DFT results

PBE+U gives MnHfNb2O8 (#3) an average volume per atom of 12.3 Å³ per atom.